Simulation summary

Task: estimate the GGA-PBEsol result for B at the coincidence heterointerface of Cu(111) on Si-terminated 3C-SiC(111) (1 solute per 0.72 nm², 13:9 surface unit cell match, twist angle 13.9°, SiC strain -1.4% and -1.4%) (remark: the same calculation in r2SCAN missed its lab check; an idealized interface, with no sites tried inside the SiC; the conductor would break within itself first; includes a transfer of charge that parted faces wouldn't have).
Answer: Rice-Wang strengthening energy per solute atom (positive = strengthening, negative = embrittling), solute remaining on the SiC surface -1.44 eV

Task: estimate the r2SCAN meta-GGA result for Si-site Ru at the symmetric tilt grain boundary with (114) boundary plane and [1-10] tilt axis in C11b WSi2 (one impurity atom per 0.82 nm²) (remark: not checked against measurements; the fracture surfaces are metastable).
Answer: change in Griffith work of interfacial separation per solute atom (Rice-Wang, negative if embrittling), solute kept at the site where cleavage finds it 1.38 eV, areal change in separation energy caused by the solute, with no solute rearrangement to other sites on the fracture surface 0.27 J/m2 and ΔE_seg,surf vs substitutional site in bulk WSi2, as-cleaved solute position, negative if bound -2.30 eV

Task: estimate the r2SCAN meta-GGA result for substitutional Ti on Al sites at the RhAl(110)/O-terminated α-quartz SiO2(0001) coincidence interface (1 solute per 1.25 nm², 10:6 surface unit cell match, twist angle 0°, SiO2 strain 0.9% and -1.1%) (remark: this method missed its lab check; an idealized interface, with no sites tried inside the SiO2; the partner has distorted; the conductor would break within itself first; the fracture surfaces are metastable; the bare oxygen-rich face may have a lower form).
Answer: Rice-Wang strengthening energy per solute atom (positive = strengthening, negative = embrittling), solute remaining on the RhAl surface 0.54 eV and change in Griffith work of interfacial separation due to the solute, per unit area, solute on the RhAl free surface after cleavage 0.07 J/m2

Task: estimate the GGA-PBEsol result for Si substituting for Sc at the coincidence interface of Al3Sc(111) with Si-terminated 3C-SiC(111) (1 solute per 1.16 nm², 4:13 surface unit cell match, twist angle 13.9°, SiC strain 4.1% and 4.1%) (remark: the same calculation in r2SCAN missed its lab check; an idealized interface, with no sites tried inside the SiC; the conductor would break within itself first; includes a transfer of charge that parted faces wouldn't have).
Answer: Rice-Wang strengthening energy per solute atom (positive = strengthening, negative = embrittling), solute remaining on the SiC surface -0.08 eV

Task: estimate the RPBE result for chromium at the coincidence-lattice interface of iridium (111) with the titanium-terminated (111) face of TiN (1 solute per 1.02 nm², 16:13 surface unit cell match, twist angle 13.9°, TiN strain 0.8% and 0.8%) (remark: the same calculation in r2SCAN missed its lab check; an idealized interface, with no sites tried inside the TiN; the conductor would break within itself first).
Answer: Rice-Wang strengthening energy per solute atom (positive = strengthening, negative = embrittling), solute remaining on the TiN surface 1.57 eV

Task: estimate the GGA-PBEsol result for copper segregated at the Rh(111)∥TiN(001) coincidence interface (1 solute per 1.00 nm², 16:11 surface unit cell match, twist angle 4.3°, TiN strain 2.4% and -0.8%) (remark: the same calculation in r2SCAN missed its lab check; an idealized interface, with no sites tried inside the TiN).
Answer: Rice-Wang change in work of separation per solute atom, solute on the Rh fracture surface (negative if embrittling) -0.16 eV

Task: estimate the r2SCAN meta-GGA result for Ru substituting for Si at the (101) twin boundary in MnP-type NiSi (one solute atom per 1.01 nm²) (remark: not checked against measurements; may depend strongly on the coverage; the fracture surfaces are metastable).
Answer: change in Griffith work of interfacial separation per solute atom (Rice-Wang, negative if embrittling), solute kept at the site where cleavage finds it 0.43 eV, areal change in separation energy caused by the solute, with no solute rearrangement to other sites on the fracture surface 0.07 J/m2 and ΔE_seg,surf vs substitutional site in bulk NiSi, as-cleaved solute position, negative if bound -0.90 eV

Task: estimate the RPBE result for Cu substituting for Ti at the Σ5 (210)[001] symmetric tilt grain boundary in rock-salt TiN (one impurity atom per 0.80 nm²) (remark: not checked against measurements).
Answer: Rice-Wang change in work of separation per solute atom, solute at its most stable site on either fracture surface (negative if embrittling) -0.46 eV